pristine GaN(10-10), O atom (bonded to O, and to N of the surface) of intact adsorbed O2, θ = 1.01 nm⁻² by PBEsol ΔSCF on r²SCAN+rVV10 geometries (remark: not checked against measurements; less sure, as electrons probably drifted into a level that the hole pulls down) → ΔBE(O 1s) vs. gas-phase H2O (reference O bonded to 2 H) -1.73 eV
SiO2(101) (α-cristobalite, 4.9 NH2 nm⁻²), O atom (in C4H10AlO; bonded to C and Al; accepting an H bond from N) of the adsorbed product of the step N-H* + AlMe2(OiPr) → N-AlMe(OiPr)* + CH4, θ = 0.61 nm⁻² by PBEsol ΔSCF on r²SCAN+rVV10 geometries (remark: not checked against measurements; one of several forms of this termination; the surface is metastable, as it has a lower form; the product may have lower forms) → ΔEB(O 1s) relative to gas-phase Al(CH3)2(OiPr) (O bonded to C and Al) -1.75 eV
monoclinic HfO2(001) between Ti3AlC(001) electrodes, O atom (bonded to 1 Si at 1.67 Å and 2 Hf at 2.13 to 2.24 Å; bonded to the added Si; 4.4 Å into the monoclinic HfO2(001) from the electrode's outer plane) at Si on Hf's site (2.9 Å into the monoclinic HfO2(001) from the electrode's outer plane) in a stack by PBEsol ΔSCF on r²SCAN geometries (remark: atoms' shifts narrowly missed their lab check; one small model of the interface; the stack's own moments are left out; the shift's zero is unsure by a few tenths of an eV) → O 1s binding energy minus its mean over atoms 3 to 5.5 Å from the metal in monoclinic HfO2(001) without the defect 0.81 eV, initial-state O 1s binding-energy shift with respect to the mean peak position 3–5.5 Å from the metal in monoclinic HfO2(001) without the defect 0.35 eV, final-state relaxation contribution to the O 1s binding energy shift relative to the average for atoms 3 to 5.5 Å from the metal in pristine monoclinic HfO2(001) 0.46 eV
amorphous In-Ga oxide (In:Ga = 1:2), O atom (neighbours Ga at 1.86 Å (which has 4 O), Ga at 1.87 Å (3 O), In at 2.27 Å (6 O); 2.2 Å from the defect) at an O vacancy (charge 0; the missing O was bonded to 1 In and 2 Ga; nearest metals Ga at 1.2 Å, In at 2.2 Å, Ga at 2.6 Å, Ga at 2.8 Å and Ga at 3.5 Å) by r²SCAN ΔSCF (remark: not checked against measurements; a learned potential made the glass) → oxygen 1s core-level binding energy minus its mean value in the film without defects -0.26 eV
hydroxyl-terminated hexagonal La2O3(0001) with a surface OH density of 10.0 nm⁻², surface O atom (bonded to H and 2 La, and to Zr of the adsorbate; donating an H bond to O; level with the adsorbate-free surface's top heavy atom; one of 2 alike) beside the adsorbed product of the step O-H* + ZrCl4 → O-ZrCl3* + HCl, θ = 0.83 nm⁻² by r²SCAN ΔSCF on r²SCAN+rVV10 geometries (remark: its lab check passed, but had no case like this; one of several forms of this termination; the surface is metastable, as it has a lower form; the substrate's O line converged slowly; the product may have lower forms; a little less sure, as it converged slowly) → EB(O 1s) − EB(substrate O 1s) 2.57 eV, final-state contribution to the O 1s core-level shift relative to the substrate peak 1.13 eV
monoclinic HfO2 (space group P21/c), Sr on Hf's site next to interstitial Li, charge -1, atom: O with 1 Li at 1.92 Å, 3 Hf at 2.15 to 2.24 Å and 1 Sr at 2.51 Å, 1.9 Å from the defect by HSE06 ΔSCF on r²SCAN geometries (remark: such values missed their lab check) → O 1s XPS chemical shift vs. the equivalent site in the defect-free crystal -0.51 eV, O 1s BE shift referenced to the mean over O sites in the pristine host -0.25 eV
hexagonal GeO2, oxygen-site vacancy paired with yttrium replacing germanium, charge +1, atom: O with 3 Ge at 1.89 to 1.93 Å, 1.9 Å from the defect by HSE06 ΔSCF on r²SCAN geometries (remark: such values missed their lab check) → O 1s XPS chemical shift relative to the defect-free host 2.41 eV
SiO2 on Si3N4, O atom (bonded to 2 Si at 1.60 to 1.61 Å with an angle of 130°; 5.0 Å from the defect's centre; 1.5 Å into the amorphous SiO2 from the interface) at an O vacancy (charge 0; 5.1 Å into the amorphous SiO2 from the interface) in a stack by HSE06 ΔSCF (remark: atoms' shifts narrowly missed their lab check; one small model of the interface) → XPS binding-energy shift of O 1s from the same atom's defect-free value -0.07 eV